Simulation summary

According to PBEsol on r²SCAN geometries, a Ge interstitial in NiSi2 (Fm-3m, cubic) (remark: not checked against measurements; it pushes an atom of Si off its site) has an E_sol(Ge) vs. bulk Ge of 4.31 eV.

At the ωB97M-V/C-PCM//B3LYP-D4 level, the aqueous cleavage of the Si-As bond of SiF3-AsH2 (a cluster model of arsenic-doped silicon) by HF (3 extra explicit H2O, [etchant] = 1 M, associative pathway) (remark: this method missed its lab check) shows an effective activation Gibbs energy at 25 °C (maximum rise above the lowest preceding minimum, reactants included) of 59.1 kJ/mol and a log₁₀(k_TST/s⁻¹) per bond (25 °C, [etchant] = 1 M) of 2.4.

According to harmonic transition-state theory on RPBE//rev-vdW-DF2, the dissociation of adsorbed HCOOH into HCOO* and H* on Ru(0001) bearing 1.3 hexafluoroacetylacetonate per nm² (1.59 nm² cell, hfac: hexafluoroacetylacetonate) (remark: an adsorbed state may be short-lived) has a 200 °C forward rate constant, log10(k/s⁻¹) of 9.4, a 300 °C forward rate constant, log10(k/s⁻¹) of 10.1 and a 400 °C forward rate constant, log10(k/s⁻¹) of 10.6.

At the r2SCAN meta-GGA level, an O atom (bonded to 4 In; 3.39 Å from the defect) at an O vacancy (charge +2; the missing O was bonded to 4 In; nearest metals In at 2.0 Å, In at 2.6 Å, In at 2.6 Å, In at 2.7 Å and In at 3.6 Å) in a-InGaZnO (In:Ga:Zn = 4:1:1) (remark: such values missed their lab check; a learned potential made the glass; includes a lasting rearrangement of the glass) shows a ¹⁷O quadrupolar coupling constant C_Q of -2.25 MHz and an electric-field-gradient (EFG) asymmetry η of 0.60.

At the rev-vdW-DF2 level, a 4-atom Ti cluster on β-Si3N4(10-10) with 4.5 NH2 and 4.5 NH per nm² (lowest form found, unreacted with the surface) (remark: the same calculation in r2SCAN+rVV10 missed its lab check; may include a change of the surface itself; rests on an intact structure that is metastable against reacting with the surface) shows an energy released per atom when isolated adatoms aggregate into the cluster (positive if exothermic) of 1.71 eV and an energy to remove one atom from the cluster as an isolated adatom of 2.32 eV.

At the r2SCAN meta-GGA level, interstitial H near the Si(001)/Al2O3 interface (7.9 Å into the Si from interface 2, the lower (001) face of Si against Al2O3, bonded to 2 Si at charge +1, bonded to 1 Si at charge -1, Fermi level at the VBM of Si, against H2 molecules) (remark: one site in one model; its depth differs with its charge; not checked against measurements) shows an E_form(q = +1) of 1.09 eV.

At the r²SCAN on HSE06 geometries level, Al-site Os in AlN (charge +2, spin 1/2, about Cs symmetry, nucleus: Os with 4 N at 1.87 to 2.01 Å, part of the defect and with the most spin) (remark: transition-metal guests' couplings missed their lab check; the orbital term is left out, and may be large; the isotropic part lacks core polarization; in a test radical the isotropic part was over 25% off the all-electron value) shows a b(¹⁸⁹Os) (with A∥ = a + 2b) of -61.3 MHz.

According to r2SCAN meta-GGA, an O atom (bonded to 1 In, 2 Ga and 1 Zn; 3.80 Å from the defect) at interstitial H (charge +1; as a hydroxyl; nearest metals Ga at 2.2 Å, Ga at 2.4 Å, Zn at 2.5 Å, In at 3.0 Å and In at 3.0 Å) in amorphous In-Ga-Zn oxide (In:Ga:Zn = 3:2:1) (remark: such values missed their lab check; a learned potential made the glass) has a ¹⁷O quadrupolar coupling constant C_Q of 1.11 MHz and an electric-field-gradient (EFG) asymmetry η of 0.40.

According to r²SCAN on HSE06 geometries, a defect pair of O-site S and O-site F in α-quartz SiO2 (charge 0, spin 1/2, about C1 symmetry, nucleus: F with 1 Si at 1.58 Å, part of the defect, 2.88 Å from the atom with the most spin) (remark: this charge is never the stable one; in a test radical the isotropic part was over 25% off the all-electron value) has an isotropic ¹⁹F hyperfine coupling constant of -2.37 MHz and an anisotropic ¹⁹F hyperfine constant b (A∥ = a + 2b) of 1.17 MHz.

At the transition-state theory with Eckart tunneling on PBE0-D3(BJ)//ωB97X-D3(BJ) level, the gas-phase oxidative addition IrCp + NH3 → IrH(NH2)Cp (remark: the same calculation in ωB97M-V missed its lab check on rates; in ωB97M-V at 300 °C it's limited by collisions, so only an upper bound; needs a change of spin, so may be far slower; overstated, as the saddle lies below the reactants; may be far slower at low pressure; strong spin-orbit coupling is left out) shows a common logarithm of the limiting high-pressure second-order rate constant in cm³/(molecule·s) at 100 °C via the triplet pathway of -9.3, a common logarithm of the limiting high-pressure second-order rate constant in cm³/(molecule·s) at 200 °C via the triplet pathway of -9.2, a common logarithm of the limiting high-pressure second-order rate constant in cm³/(molecule·s) at 300 °C via the triplet pathway of -9.2 and a common logarithm of the limiting high-pressure second-order rate constant in cm³/(molecule·s) at 400 °C via the triplet pathway of -9.1.

According to r²SCAN+rVV10, polar orthorhombic (Pca21) HfO2 with Sr on 3.12% of the cation sites and Nb on 6.25% of the cation sites (stress-free, one quasi-random Hf29Nb2SrO64 cell, uniform polarization reversal with the polar and spacer layers swapping roles) (remark: this method missed its lab check; another path to the same state is lower; real films switch at far lower fields) has a forward-switching intrinsic Ec, from the steepest gradient of the energy–polarization path of 14.7 MV/cm and an intrinsic coercive field from the maximum slope of the switching path, backward of 13.3 MV/cm.

According to r²SCAN+rVV10, Pca2₁ HfO2 with 6.25% La on cation sites and 3.12% H on anion sites (zero stress, single Hf30La2O62H2 SQS, homogeneous polarization switching via Pbcm, O ions crossing the cation planes) has a transition-state volume per cation of 33.08 Å^3 and a calculated band gap (at the transition state) of 4.73 eV.

At the r2SCAN meta-GGA level, vacancy-mediated Ta diffusion in AlSc (Pm-3m, cubic) (Sc-substitutional, in a pair with V_Sc, rich limits at Δμi = 0 or zero vacancy formation energy, whichever is reached first, without other compounds) (remark: this method missed its lab check; diffusion in real samples may be far faster) shows a diffusion activation energy at the equilibrium vacancy concentration under Sc-rich conditions of 2.93 eV and a diffusion activation energy at the equilibrium vacancy concentration under Al-rich conditions of 1.94 eV.

According to DD-RSH-CAM, Au on Zn's site in MgZnSe2 (P-4m2) (an ordered alloy) (remark: this method missed its lab check on levels) has a zero-phonon line energy E_ZPL for capture of an electron by the defect with charge 0 of 2.42 eV, a Franck-Condon shift dFC for capture of an electron by a center of charge 0 of 0.33 eV, a mean energy of the phonons coupled to electron capture by a center of charge 0 of 29 meV, a lower bound on the Huang–Rhys factor S for electron capture in charge state 0 of 11.6, a classical energy barrier to non-radiative electron capture by the defect in charge state 0 of 3.26 eV and an emission peak energy for radiative electron capture in charge state 0 of 2.09 eV.

At the HISS level, self-trapped holes (a peroxide at charge +2) in amorphous Ga-Zn oxide (Ga:Zn = 2:1) (on atoms within a few angstroms of one oxygen site at the valence band top, originally bonded to gallium at 1.82 Å and zinc at 1.85 and 1.91 Å) (remark: a learned potential made the glass; not checked against measurements, and a related check on crystals missed; one site in one model) shows a (2+/0) defect level below the bottom of the conduction band of 2.91 eV and a (2+/0) defect level above the top of the valence band of 1.20 eV.

At the HSE06 hybrid DFT level, a P interstitial in rhombohedral perovskite AlLaO3 (remark: a lower state may be missing; r2SCAN misplaces the host's 4f levels; an unsure finite-size correction; the host's gap may be too narrow; this method missed its lab check) shows a (5+/3+) defect level above the top of the valence band of 2.14 eV and a (5+/3+) defect level below the bottom of the conduction band of 3.34 eV.